AuIn2AsTe2 (space group I-4m2) by PBEsol+D3 → calculated band gap 0.00 eV
orthorhombic TaZr2CN2 (space group Imm2, No. 44) by PET-OMAD-S (machine-learned potential) (remark: without LO-TO splitting) → top optical phonon 629 cm⁻¹
orthorhombic In3AlAs2Sb2 (space group Cmm2, No. 35), -1% uniaxial strain along [010] by CAM-B3LYP → calculated band gap 2.84 eV
hexagonal BaZnBO3F (space group P-6, No. 174), +3% biaxial strain in the (11-20) plane, other dimensions held by r²SCAN → energy relative to the unstrained cell 14.00 meV/atom, mean in-plane stress, positive in tension 5.065 GPa
cubic Ga4PAs3 (space group P-43m, No. 215) by GFN1-xTB (tight binding) → volume 23.6 Å³ per atom
MnCu (space group P4/mmm) by SevenNet-l3i5 (machine-learned potential) (remark: doubtful: it relaxed to a cell whose proportions differ from the given one's by over 8%) → highest zone-centre vibration of the computed cell 241.7 cm⁻¹
SrIrCuZn (space group R3m) by HSE06 → bulk modulus 67 GPa
Be2PbZnTe4 (space group P3m1), on the lattice of Be2HgZnTe4 by HISS+SOC → calculated smallest direct gap 1.294 eV
AgBS2 (space group C2/c) by r²SCAN → energy of formation -0.34 eV per atom
orthorhombic AlGaO2Cl2 (space group Pmm2, No. 25), on the lattice of AlInO2Cl2 by HSE06+BSE → binding energy of the lowest direct exciton 0.924 eV, energy of the lowest bright exciton 4.764 eV, refractive index at 589 nm with excitons 1.876
tetragonal ZnCN2 (space group I-42d, No. 122) by r2SCAN+D3(BJ)-ATM → calculated smallest direct gap 4.266 eV
monoclinic Zn2SnTe2Se2 (space group P2, No. 3) by r²SCAN (remark: without LO-TO splitting) → top optical phonon 215 cm⁻¹
triclinic BeAg2HfTe3Se (space group P1, No. 1) by r²SCAN → volume 28.7 Å³ per atom
monoclinic BaSe3 (space group C2/m, No. 12) by PET-OMat-S (machine-learned potential) → lowest optical phonon at the zone centre (negative if imaginary) 42.74 cm⁻¹
monoclinic TaNbMo2 (space group Pm, No. 6) by PET-OMat-S (machine-learned potential) → lowest optical phonon at the zone centre (negative if imaginary) 139.7 cm⁻¹
Ti3MoIr2 (space group Cmmm), +0.5% biaxial strain in the (001) plane by PBEsol (remark: without LO-TO splitting) → top optical phonon 293 cm⁻¹
BaCa2P2 (space group P-3m1) by r2SCANh → volume 30.9 Å³ per atom
orthorhombic Al2Te5 (space group Cmc2_1, No. 36), +2% biaxial strain in the (001) plane, other dimensions held by r2SCAN+D3(BJ) → energy relative to the unstrained cell 4.753 meV/atom, mean in-plane stress, positive in tension 1.095 GPa
tetragonal Na2CdI4 (space group I-42m, No. 121) by PET-OMat-S (machine-learned potential) → bulk modulus 4 GPa
trigonal Mn8SeTe7 (space group P3m1, No. 156) by LDA (remark: not the ground state; doubtful: the gap is so narrow that the bands may be crossed or inverted) → calculated band gap 0.09 eV
tetragonal RuAl3 (space group P4_2/mnm, No. 136) by PBEsol+DMFT → largest lasting moment of a d shell in the paramagnet 0.000 μB, largest instantaneous moment of a d shell 1.353 μB
monoclinic SnSi5 (space group C2/m, No. 12) by HSE06 → calculated smallest direct gap 0.908 eV, hole mass (harmonic mean over directions) 0.195 m_e, shear modulus (Hill average) 57.76 GPa, Young's modulus (Hill average) 141.4 GPa, Poisson's ratio (Hill average) 0.224, Vickers hardness (empirical estimate) 8.722 GPa
trigonal Sc3As2S (space group P-3m1, No. 164) by r²SCAN → resistivity from phonons at 300 K (in the basal plane) 19.25 μΩ cm, resistivity from phonons at 300 K (along c) 19.25 μΩ cm, electron-phonon coupling constant λ 0.253, electrons' mean free path at 300 K 9.908 nm
rhombohedral GeBi2Te4 (space group R-3m, No. 166), +1.5% uniaxial strain along [1-100] by LDA → calculated smallest direct gap 0.535 eV [experiment: unstrained GeBi2Te4 (R-3m): band gap = 0.23 eV]